Simulation summary

monoclinic AlCu3In2Ir6 in No. 12 / HSE06 / near-Fermi-level density of states (DOS, window half-width ≈ 0.4 eV) 0.755 states/eV per atom
monoclinic CGeSi2 in No. 8, -1.5% biaxial strain in the (001) plane / PBEsol / near-Fermi-level density of states (DOS, window half-width ≈ 0.4 eV) 0.179 states/eV per atom / strain energy Es 4.652 meV/atom / mean in-plane stress (negative in compression) -2.985 GPa
monoclinic Cu6Ge2InY6 in No. 12 / BEEF-vdW / near-Fermi-level density of states (DOS, window half-width ≈ 0.4 eV) 0.673 states/eV per atom
Hf5ZrMnMg5 in Imm2, on the lattice of Hf5ZrMnZn5 / HSE06 / near-Fermi-level density of states (DOS, window half-width ≈ 0.4 eV) 0.396 states/eV per atom
V2Sn3SSe9 in P3m1 / r2SCAN+rVV10 / near-Fermi-level density of states (DOS, window half-width ≈ 0.4 eV) 0.361 states/eV per atom / spin polarisation near the Fermi level 69.89 % / largest on-site spin moment 1.528 Bohr magnetons
rhombohedral N8Ti3Y5 in No. 166, +1.6% uniaxial strain along [1-100], other dimensions held / HSE06 / near-Fermi-level density of states (DOS, window half-width ≈ 0.4 eV) 0.227 states/eV per atom / strain energy Es 3.858 meV/atom / uniaxial stress (+ tensile, − compressive) 6.185 GPa
WMnFeGa in P-42m / LDA / near-Fermi-level density of states (DOS, window half-width ≈ 0.4 eV) 0.610 states/eV per atom
hexagonal Al3CoTa2 in No. 194 / HSEsol / near-Fermi-level density of states (DOS, window half-width ≈ 0.4 eV) 0.455 states/eV per atom
trigonal Al5InP3Sb3 in No. 156, +0.8% biaxial strain in the (0001) plane / PBEsol / near-Fermi-level density of states (DOS, window half-width ≈ 0.4 eV) 0.082 states/eV per atom / strain energy Es 1.207 meV/atom / mean in-plane stress (negative in compression) 0.957 GPa
triclinic GeSe3Sn2Te in No. 1 / BEEF-vdW / near-Fermi-level density of states (DOS, window half-width ≈ 0.4 eV) 0.368 states/eV per atom
trigonal AgBi2HgSr2 in No. 156, +1.5% biaxial strain in the (0001) plane / MS1 / near-Fermi-level density of states (DOS, window half-width ≈ 0.4 eV) 0.276 states/eV per atom
Ti2Nb2WRu3 in P4mm, P4mm order with 17% unlike pairs / r2SCAN+rVV10 / near-Fermi-level density of states (DOS, window half-width ≈ 0.4 eV) 0.573 states/eV per atom
monoclinic Ge3Si5W4 in No. 8, +3.6% biaxial strain in the (010) plane, other dimensions held / PBEsol / near-Fermi-level density of states (DOS, window half-width ≈ 0.4 eV) 0.229 states/eV per atom / strain energy Es 57.25 meV/atom / mean in-plane stress (negative in compression) 16.47 GPa
tetragonal B6Pu in No. 123 / LDA / near-Fermi-level density of states (DOS, window half-width ≈ 0.4 eV) 0.848 states/eV per atom / largest on-site spin moment 4.723 Bohr magnetons
orthorhombic CuMo14Nb in No. 65 / PBEsol / near-Fermi-level density of states (DOS, window half-width ≈ 0.4 eV) 0.682 states/eV per atom
trigonal CMoNTa in No. 156 / PBEsol / near-Fermi-level density of states (DOS, window half-width ≈ 0.4 eV) 0.393 states/eV per atom